crystal	theory	volumetric mass density [g cm⁻³]	E_compound − E_competing phases [meV per atom]	cohesion energy [eV per atom]	total density of states (TDOS) at E_F [per eV per atom]
rock-salt yttrium monotelluride	DFT-PBE	6.13	38	4.62	0.61